* rhombohedral CrSe2 (space group R3m), 600 K: r2SCAN+rVV10 median phonon MFP for thermal transport 43 nm, median v_g of heat-carrying phonons 2.6 km/s, thermal-conductivity-weighted median phonon lifetime 13 ps
* tetragonal InAgSiSe4 (space group I-4): r2SCAN and r2SCAN+rVV10 ε_inf 7.10, ionic contribution to the dielectric constant 2.86, index of refraction 2.66, Δn 0.019, R (below E_g) 0.206, high-frequency polarizability α_∞ 28.4 Å³ per formula unit
* orthorhombic Sb2Se3, Sb 3d5/2 level: hybrid DFT (HSE06) binding energy E_B (E_VBM = 0) 525.78 eV
* hexagonal GaI3O9 (space group P6_3): DFT (r2SCAN) single-crystal elastic constant C11 80.0 GPa, single-crystal elastic constant C12 23.6 GPa, single-crystal elastic constant C13 29.2 GPa, single-crystal elastic constant C33 36.2 GPa, single-crystal elastic constant C44 23.1 GPa
* melilite-type Be2Nd2SiO7, 300 K: DFT (r2SCAN) frequency below which phonons contribute 50% of κ_L 61 1/cm, frequency below which phonons contribute 90% of κ_L 156 1/cm
* Hg2SiTe4 (space group I-4): r2SCAN+rVV10 ω_max 373 1/cm, frequency of the highest longitudinal optical (LO) mode at the Γ point 373 1/cm, first moment of the normalized phonon density of states 121 1/cm, Debye temperature Θ_D based on the mean phonon frequency ⟨ω⟩ 233 K, largest phonon band gap 175 1/cm, E_ZPE 22.6 meV per atom
* tetragonal HgMgS2 (space group P-4m2): DFT (r2SCAN) (remark: signs depend on the cell's orientation) clamped-ion electro-optic coefficient r51 2.33 pm/V, clamped-ion electro-optic coefficient r13 2.18 pm/V
* rhombohedral CaHfB2O6 (space group R-3), holes in the valence band: HSE06 with spin–orbit coupling S (900 K, doping 1e+18 cm⁻³) 831 μV/K, S (900 K, doping 1e+19 cm⁻³) 633 μV/K, S (900 K, doping 1e+20 cm⁻³) 434 μV/K, S (900 K, doping 1e+21 cm⁻³) 238 μV/K